[r2SCAN] interstitial C near the interface of nitrided SiO₂ on 4H-SiC(112̄0), 2.3 Å into the 4H-SiC from interface 2, bonded to 1 C + 1 N + 1 Si at charge +2, bonded to 4 Si at charge -1 (remark: one site in one model; the defect moves or rebonds away from this site; the same calculation in HSE06 missed its lab check): ε(+1/0) − E_VBM, 4H-SiC = 0.80 eV